Calculated properties

NaScP₂S₆ (space group Fdd2, orthorhombic), I_S defect (site 2 of 3), on 1 of 24 sublattice sites
functional: DFT (PBEsol)
substitution energy E_sub: 0.99 eV

La3CrAlS7 (space group P63), As substituting for S (site 1 of 3), 1 in 14
functional: DFT (PBEsol)
substitution energy E_sub: 2.29 eV

Li₇TaO₆ (space group R3, rhombohedral), As_Li defect (site 1 of 3), on 1 of 14 sublattice sites
functional: PET-OMat-S (machine-learned potential)
substitution energy E_sub: 5.68 eV

Ta5Mo3 (space group Pmm2), Nb substituting for Mo (next to 2 Mo and 6 Ta), 1 in 12
functional: r²SCAN+SOC
remark: doubtful: it includes the strain energy of another functional's geometry
substitution energy E_sub: 0.40 eV

AlPO4 (space group Cmcm), Sn substituting for P, 1 in 8
functional: PET-OMat-S (machine-learned potential)
substitution energy E_sub: 6.26 eV

2H-SnS₂ (space group P-3m1, trigonal), Ge_Sn defect, on 1 of 9 sublattice sites
functional: optB88-vdW
remark: doubtful: it includes the strain energy of another functional's geometry
substitution energy E_sub: 0.80 eV

PtAu₂Sn₃ (space group R-3c, rhombohedral), Ge_Sn defect, on 1 of 12 sublattice sites
functional: HSE06 hybrid DFT
substitution energy E_sub: 0.57 eV

Ti₂RhSi₂ (space group P4/mbm, tetragonal), As_Si defect, on 1 of 12 sublattice sites
functional: PET-OMat-S (machine-learned potential)
substitution energy E_sub: 0.55 eV